{"compound": "a Ga dangling bond (backed by two As and one O) near the interface of Al2O3 on cation-terminated In0.5Ga0.5As(001)", "system": "0.5 Å into the In0.5Ga0.5As from interface 1, the upper cation-terminated (001) face of In0.5Ga0.5As against Al2O3, total charge 0, reaction: Ga• + HF → Ga-F + H", "method": "HISS", "remark": "one path at one site in one model; an end point may not be fully relaxed; not checked against measurements", "reaction energy from separated reactants to separated products [eV]": 0.58}